{"formula": "CuH2P2O7", "sg": "No. 15", "xc": "r2SCAN+rVV10", "volume [Å^3/atom]": 10.4}